DFT results

According to r²SCAN+SOC, GePt<sub>4</sub>S<sub>5</sub> in R-3m has a D(E) averaged from about 0.2 eV below to about 0.2 eV above E<sub>F</sub> of 0.449 states/eV per atom.
At the DFT-PBEsol level, L12 FePd<sub>3</sub> in Pm-3m (-1.6% uniaxial strain along [110]) shows a D(E) averaged from about 0.2 eV below to about 0.2 eV above E<sub>F</sub> of 0.856 states/eV per atom, a ⟨v<sub>F</sub>⟩ of 2.779 10⁵ m/s, a spin polarization near the Fermi level of -51.62 %, a largest local spin magnetic moment μ<sub>spin</sub> of 3.318 μ_B, an E<sub>strained</sub> − E<sub>unstrained</sub> of 2.839 meV/atom and a longitudinal stress in uniaxial tension (+) or compression (−) of -4.126 GPa. In experiments on unstrained FePd3 (Cu3Au (L1_2) type, ordered, Pm-3m), the ordered moment is 3 μB (for Fe, extrapolated to 0 K, neutron diffraction and magnetization).
At the DFT (r2SCAN) level, LaAu4Al3 in P4/mmm (on the lattice of LaAu4Ga3) (remark: doubtful) shows a D(E) averaged from about 0.2 eV below to about 0.2 eV above E<sub>F</sub> of 0.492 states/eV per atom.
At the TM level, AlCoGa in P4<sub>2</sub>/mmc shows a D(E) averaged from about 0.2 eV below to about 0.2 eV above E<sub>F</sub> of 0.503 states/eV per atom.
At the mBEEF level, Al<sub>3</sub>Ni<sub>2</sub>Ru in P-3m1 shows a D(E) averaged from about 0.2 eV below to about 0.2 eV above E<sub>F</sub> of 0.498 states/eV per atom.
At the DFT (r2SCAN) level, Ge<sub>2</sub>IrPtSi<sub>2</sub> in R-3m (-1.2% biaxial strain in the (0001) plane) shows a D(E) averaged from about 0.2 eV below to about 0.2 eV above E<sub>F</sub> of 0.201 states/eV per atom and a half-trace of the in-plane stress tensor (compression negative) of -2.485 GPa.
At the DFT (LDA) level, IrTi<sub>4</sub>Zr in C2/m shows a D(E) averaged from about 0.2 eV below to about 0.2 eV above E<sub>F</sub> of 1.199 states/eV per atom.
At the DFT (LDA) level, PtAg5 in P-62m shows a D(E) averaged from about 0.2 eV below to about 0.2 eV above E<sub>F</sub> of 0.320 states/eV per atom.
At the DFT (r2SCAN) level, CrPt5 in P4/mmm (+0.5% biaxial strain in the (001) plane) (remark: doubtful: the run may have ended in a false, metastable or unconverged electronic or spin state) shows a D(E) averaged from about 0.2 eV below to about 0.2 eV above E<sub>F</sub> of 1.213 states/eV per atom and a largest local spin magnetic moment μ<sub>spin</sub> of 0.006 μ_B.
According to DFT (LDA), Fe<sub>2</sub>MnNi in Fm-3m has a D(E) averaged from about 0.2 eV below to about 0.2 eV above E<sub>F</sub> of 2.176 states/eV per atom, a ⟨v<sub>F</sub>⟩ of 1.319 10⁵ m/s, a spin polarization near the Fermi level of -10.33 % and a largest local spin magnetic moment μ<sub>spin</sub> of 2.406 μ_B.
At the AM05 level, Ru2PtAgAl6 in Amm2 shows a D(E) averaged from about 0.2 eV below to about 0.2 eV above E<sub>F</sub> of 0.156 states/eV per atom.
According to MS2, Mo5Al2C2N in R-3m has a D(E) averaged from about 0.2 eV below to about 0.2 eV above E<sub>F</sub> of 0.828 states/eV per atom.
At the DFT (LDA) level, Ca2AgHgAs2 in P-6m2 (on the lattice of Ca2AgAuAs2) shows a D(E) averaged from about 0.2 eV below to about 0.2 eV above E<sub>F</sub> of 0.507 states/eV per atom.
At the PBEsol+SOC level, UPdCu4 in F-43m shows a D(E) averaged from about 0.2 eV below to about 0.2 eV above E<sub>F</sub> of 1.488 states/eV per atom.
According to rSCAN, AlNiO<sub>3</sub> in R3c has a D(E) averaged from about 0.2 eV below to about 0.2 eV above E<sub>F</sub> of 0.187 states/eV per atom, a spin polarization near the Fermi level of 100 % and a largest local spin magnetic moment μ<sub>spin</sub> of 0.915 μ_B.
According to rSCAN, Mo<sub>4</sub>TaW<sub>5</sub> in P4/mmm (-1.5% biaxial strain in the (001) plane) (remark: doubtful) has a D(E) averaged from about 0.2 eV below to about 0.2 eV above E<sub>F</sub> of 0.508 states/eV per atom.
According to DFT-PBEsol, PdAgSn6 in R-3 has a D(E) averaged from about 0.2 eV below to about 0.2 eV above E<sub>F</sub> of 0.431 states/eV per atom, a modulus of rigidity (Hill average) of 12.65 GPa, a Young's modulus E in the Hill approximation of 35.63 GPa, an elastic stiffness c11 of 92.48 GPa, an elastic stiffness c12 of 69.26 GPa and an elastic stiffness c13 of 56.62 GPa.
At the hybrid DFT (HSE06) level, As<sub>4</sub>ReRh<sub>3</sub> in Pm (-2% biaxial strain in the (001) plane) shows a D(E) averaged from about 0.2 eV below to about 0.2 eV above E<sub>F</sub> of 0.396 states/eV per atom, an E<sub>strained</sub> − E<sub>unstrained</sub> of 11.40 meV/atom and a half-trace of the in-plane stress tensor (compression negative) of -6.097 GPa.
At the DFT-PBEsol level, AuEu<sub>6</sub>Pt<sub>2</sub> in P-31m shows a D(E) averaged from about 0.2 eV below to about 0.2 eV above E<sub>F</sub> of 4.483 states/eV per atom, a spin polarization near the Fermi level of 90.04 % and a largest local spin magnetic moment μ<sub>spin</sub> of 6.567 μ_B.
According to TM, FeIr<sub>3</sub> in Pm-3m (remark: not the ground state; doubtful) has a D(E) averaged from about 0.2 eV below to about 0.2 eV above E<sub>F</sub> of 1.107 states/eV per atom and a ⟨v<sub>F</sub>⟩ of 5.167 10⁵ m/s.
According to DFT (r2SCAN), Ag<sub>5</sub>Ga<sub>3</sub> in C2/m has a D(E) averaged from about 0.2 eV below to about 0.2 eV above E<sub>F</sub> of 0.248 states/eV per atom.
At the r²SCAN+D3(BJ) level, cuprous telluride in Cmcm (+1% biaxial strain in the (010) plane) shows a D(E) averaged from about 0.2 eV below to about 0.2 eV above E<sub>F</sub> of 0.403 states/eV per atom, an E<sub>strained</sub> − E<sub>unstrained</sub> of 0.633 meV/atom and a half-trace of the in-plane stress tensor (compression negative) of 0.440 GPa.
According to DFT-PBEsol, Co<sub>4</sub>SnZn<sub>3</sub> in I4/mmm (on the lattice of Rh4Zn3Sn) has a D(E) averaged from about 0.2 eV below to about 0.2 eV above E<sub>F</sub> of 0.925 states/eV per atom.
At the DFT (r2SCAN) level, hexagonal Sb<sub>2</sub>Te in P-3m1 (+3% shear strain between [11-20] and [1-100]) shows a D(E) averaged from about 0.2 eV below to about 0.2 eV above E<sub>F</sub> of 0.078 states/eV per atom.